DFT results

compound	space group	case	theory	ΔE_f [eV atom⁻¹]	experimental value
TlScO2(OH)2	Pm, #6	-	r2SCAN+rVV10	-1.83	-
SrYAl3O7	Cmm2, #35	-	HSE06	-3.28	-
HgCd3Te4	I-42m, #121	-	r2SCAN+rVV10	-0.42	-
LiNbO2	P-6m2, #187	-	r2SCAN	-2.59	-
TaNb8C3P5SBr	R3m	-	r2SCAN+D4	-0.99	-
Au	P6_3/mmc, #194	-	r2SCAN+rVV10	0.00	-
HfWNi6	P6_3/mmc, #194	-	r2SCAN	-0.19	-
Ti2InPb	P4/mmm, #123	-	r2SCAN	-0.10	-
Heusler ScPd2Sn	Fm-3m, #225	-	r2SCAN	-0.89	-
Hf5Sn2B8	P-3m1	-	r2SCAN	-0.86	-
RbAlTiO4	I-4, #82	-	r2SCAN+rVV10	-3.06	-
La2Ni2In	Cmmm, #65	-	r2SCAN	-0.45	-
Bi2O3	Fd-3m	-	r2SCAN	-1.25	Bi2O3 (P21/c): formation enthalpy = -577 kJ/mol (298 K)
SnSb32O47	P1, #1	-	r2SCANh	-1.31	-
AlV2O4	Fd-3m, #227	-	r2SCAN	-2.83	-
Sn12Ge2IrTaO32	Fmmm	-	HSE06	-1.69	-
Ta2Nb3Re5	P4/mmm, #123	-	r2SCAN	-0.42	-
GaZrF7	P21/c	-	r2SCAN	-3.53	-
In7HfGe7BO28	P1, #1	-	r2SCAN	-1.97	-
Lu2Se3	Fddd	-	r2SCAN	-2.10	-
Pt6Ag2Sn8H	P-1	no spin	r2SCAN	-0.36	-
InGaTe2	Pbca, #61	-	r2SCAN	-0.45	-
grossular (Ca3Al2Si3O12)	-	-	r2SCAN	-3.31	formation enthalpy = -6622 kJ/mol (grossular, 298 K)
Pd6Hg2Sb	Cmmm	-	r2SCAN	-0.30	-